Simulation summary

[transition-state theory on r2SCAN+rVV10] Hf_1 on Mo(211) (remark: this method missed its lab check on barriers; the program warned about an electronic state; the slab's magnetism may be an artefact; the prefactor is assumed, and may be tenfold off): Γex per path for adatom exchange with a surface atom at 25 °C = 5.6e-15 s⁻¹, Γex per path for adatom exchange with a surface atom at 100 °C = 1.2e-09 s⁻¹, Γex per path for adatom exchange with a surface atom at 250 °C = 0.0014 s⁻¹, Γex per path for adatom exchange with a surface atom at 400 °C = 3.2 s⁻¹
[transition-state theory on RPBE with PBEsol's prefactor] Ni_1 on Pd(100) (remark: the same calculation in r2SCAN+rVV10 missed its lab check on barriers; the slab's magnetism may be an artefact; the prefactor is assumed, and may be tenfold off): Γex per path for adatom exchange with a surface atom at 25 °C = 1500 s⁻¹, Γex per path for adatom exchange with a surface atom at 100 °C = 120000 s⁻¹, Γex per path for adatom exchange with a surface atom at 250 °C = 1.7e+07 s⁻¹, Γex per path for adatom exchange with a surface atom at 400 °C = 2.6e+08 s⁻¹